{"compound": "Ge3Si2C", "space_group": "#156", "method": "mTASK", "density of states within about 0.4 eV of the Fermi energy [states/eV per atom]": 0.059}
{"compound": "CrCuAl", "space_group": "#129", "system": "Ga substituting for Al, site fraction 1/8", "method": "r2SCAN meta-GGA", "density of states within about 0.4 eV of the Fermi energy [states/eV per atom]": 0.407}
{"compound": "anti-ThCr2Si2-type La2BiO2", "system": "Fe substituting for Bi, 20% Fe doping", "method": "r2SCAN meta-GGA", "remark": "doubtful: two programs disagree under PBEsol", "density of states within about 0.4 eV of the Fermi energy [states/eV per atom]": 0.184, "DOS spin polarization near E_F [%]": -12.57}
{"compound": "MnPd6Al", "space_group": "#123", "method": "r2SCAN meta-GGA", "density of states within about 0.4 eV of the Fermi energy [states/eV per atom]": 0.743, "DOS spin polarization near E_F [%]": -4.36, "largest on-site spin moment [μ_B]": 4.225}
{"compound": "LaRu2Ga3", "space_group": "P6/mmm", "system": "Ge substituting for Ga, 1 in 18", "method": "HSE06 hybrid DFT", "density of states within about 0.4 eV of the Fermi energy [states/eV per atom]": 0.555}
{"compound": "NbPt7", "space_group": "#69", "method": "vdW-DF2", "density of states within about 0.4 eV of the Fermi energy [states/eV per atom]": 0.905}
{"compound": "YPt2Al3", "space_group": "#191", "method": "r2SCAN meta-GGA", "density of states within about 0.4 eV of the Fermi energy [states/eV per atom]": 0.365}
{"compound": "HfSeTe", "space_group": "#12", "method": "r2SCAN+D3(BJ)-ATM", "remark": "doubtful: the average over energy may be far from the value at the Fermi level itself, and can even change the other way", "density of states within about 0.4 eV of the Fermi energy [states/eV per atom]": 0.105}
{"compound": "Al5AsTe4", "space_group": "#71", "method": "DFT-LDA", "density of states within about 0.4 eV of the Fermi energy [states/eV per atom]": 0.327}
{"compound": "TaRu2Rh", "space_group": "P4/mmm", "system": "neutral Ta vacancy, 32-atom cell", "method": "BEEF-vdW", "density of states within about 0.4 eV of the Fermi energy [states/eV per atom]": 1.077}
{"compound": "PdGaO2", "space_group": "P63/mmc", "system": "neutral H interstitial, 32-atom cell", "method": "r2SCAN meta-GGA", "density of states within about 0.4 eV of the Fermi energy [states/eV per atom]": 0.152}
{"compound": "TaN (tantalum mononitride)", "space_group": "#194", "method": "r2SCAN meta-GGA", "density of states within about 0.4 eV of the Fermi energy [states/eV per atom]": 0.159}